DFT results

Compound, Space group, System, Method, Calculated energy gap [eV]
monoclinic Mo₂S₂SeTe, C2/m, "2D sheet, thickness 1 layer", HSE06+D3, 2.0